Simulation summary

Within LDA, a bilayer of H-MoSeTe (Se-Mo-Te from the bottom) on H-MoSeTe (Te-Mo-Se from the bottom) sliding from AbA BcB to AbA CaC stacking (sites lettered from the bottom, anions in capitals) (remark: not checked against measurements) is found to have an in-plane lattice constant held at the single-layer value of 3.355 Å, a change in the electrostatic potential offset (upper vacuum plateau minus lower) of 192.9 mV, a reversible 2D polarisation P⊥ (half the absolute change in perpendicular dipole moment per unit area) of 0.854 pC/m, a sliding energy barrier of 24.76 meV per unit cell, an energy barrier per unit area for interlayer sliding of 2.540 meV/Å² and an interlayer shear strength of 672 MPa.